DFT results

Formula	Space group	Method	Result
tetragonal MoPd2Au	#123	DFT-r2SCAN	ε_2^inter(3 eV) 20; ε_2^inter(5 eV) 6.5
monoclinic La4GeTeSe2	#10	r²SCAN+rVV10	ε_2^inter(0.5 eV) 12; ε_2^inter(0.75 eV) 6.3; ε_2^inter(1 eV) 3.3; ε_2^inter(1.25 eV) 3.6; ε_2^inter(1.5 eV) 5.9; ε_2^inter(2 eV) 5.9
Li2Cd5O5	C2/m	DFT-r2SCAN	ε_2^inter(3 eV) 4.2; ε_2^inter(5 eV) 3.7
tetragonal Ba2ScPd3Sb4	#115	r²SCAN+rVV10	ε_2^inter(3 eV) 11; ε_2^inter(5 eV) 7.7